Calculated properties

Compound	Symmetry	Functional	Result
LaAu3Ga2	C2/m	DFT (r2SCAN)	mean atoms-in-molecules (AIM) charge on La 1.68 e; mean atoms-in-molecules (AIM) charge on Au -0.81 e; mean atoms-in-molecules (AIM) charge on Ga 0.38 e
PuHfCl6	C2/m, No. 12	r2SCAN+rVV10	mean atoms-in-molecules (AIM) charge on Pu 1.80 e; mean atoms-in-molecules (AIM) charge on Hf 2.35 e; mean atoms-in-molecules (AIM) charge on Cl -0.69 e
Y4Pt3Sn	Pmm2	DFT (r2SCAN)	mean atoms-in-molecules (AIM) charge on Y 1.71 e; mean atoms-in-molecules (AIM) charge on Pt -1.85 e; mean atoms-in-molecules (AIM) charge on Sn -1.31 e
Rb(H2S)(SH)	P-1, No. 2	r2SCAN+rVV10	mean atoms-in-molecules (AIM) charge on Rb 0.84 e; mean atoms-in-molecules (AIM) charge on H 0.04 e; mean atoms-in-molecules (AIM) charge on S -0.48 e